First-principles data

Within LDA, half-Heusler HfPtGe is found to have a hole mass (harmonic mean over directions) of 0.300 m_e. Within TM, Ga1 N1 Ti3 (P4/mbm) (remark: doubtful: it includes the strain energy of another functional's geometry) is found to have a formation energy of -1.1 eV/atom. Br1 Cl1 Fr1 (C2/m) (3 GPa) was studied in PBEsol, where its computed smallest direct gap equals 2.398 eV. Within PBEsol, Al7 N3 Sb4 (R3) is found to have a volume of 18 Å³/atom. Mg1 O4 Sc1 W1 (Imma) was studied in HSE06, where its computed band gap equals 0.0 eV. Within PET-OMAD-S (machine-learned potential), Al2 As1 In2 P1 Sb2 (C2) (in the unit cell of Ga₂Al₂PSb₂As) (remark: without LO-TO splitting) is found to have a highest zone-center phonon frequency of 454 cm-1. In experiments on BaTiO3 (tetragonal perovskite), the band gap is 3.2 eV (approximate value). Within HISS, BaTiO3 (Amm2) is found to have a computed band gap of 4.5 eV. Cd5 Hg1 S5 Se1 (P3m1) was studied in evGW0@r²SCAN, where its computed smallest direct gap equals 1.050 eV. Pd1 Pt1 Zn1 (I4mm) was studied in r²SCAN-L, where its density of states within about 0.2 eV of the Fermi level equals 0.371 states/eV per atom and its mean Fermi velocity equals 8.111 10⁵ m/s. Ca4 Se1 Te3 (Cmmm) (uniaxial [010] strain of -1.5%) was studied in r2SCAN, where its static dielectric constant equals 12. Hg1 Nb1 Rh2 (I4/mmm) (-1% isotropic strain within the (001) plane) was studied in r2SCAN, where its density of states within about 0.2 eV of the Fermi level equals 0.406 states/eV per atom, its mean Fermi velocity equals 5.980 10⁵ m/s, its energy relative to the unstrained cell equals 2.326 meV/atom and its mean in-plane stress, positive in tension equals -2.305 GPa. Within PET-OMat-S (machine-learned potential), CrAu3 (Pm-3m) (remark: without LO-TO splitting) is found to have a highest zone-center phonon frequency of 172 cm-1.